First-principles data

At the DFT-HSE06 level, a Ge dangling bond backed by two Si and one Ge near the interface of SiO2 on relaxed Si0.5Ge0.5(001) (0.9 Å into the Si0.5Ge0.5 from interface 1, total charge +1, reaction: Ge-H → bare Ge + H in a nearby bond) (remark: one path at one site in one model; the products have a lower arrangement; this method missed its lab check) shows an energy of the final state relative to the neutral passivated site alone and a hole at the valence edge of Si0.5Ge0.5 of 2.19 eV.